| Crystal | Symmetry | Method | Result |
|---|---|---|---|
| ScHfIn | No. 107 | r²SCAN | electrons per atom (filled shells, In 5p) 2.4; band centre from the Fermi level (filled shells, In 5p) -2.79 eV |
| LiTl2CuCl4 | Fddd | r²SCAN+rVV10 | nearest neighbours (Li–Cl) 2.28 Å; nearest neighbours (Cu–Cl) 2.32 Å; nearest neighbours (Tl–Cl) 3.28 Å |
| CrAu3 | I4/mmm | r²SCAN | calculated band gap 0.00 eV |
| AgCrO4 | No. 12 | r²SCAN+rVV10 | field gradient Vzz (Ag) -11.8 ×10²¹ V/m²; field gradient's asymmetry (Ag) 0.61; field gradient Vzz (Cr) 1.04 ×10²¹ V/m²; field gradient's asymmetry (Cr) 0.29; quadrupole coupling size (Cr) 3.78 MHz; highest NQR line (Cr) 1.92 MHz |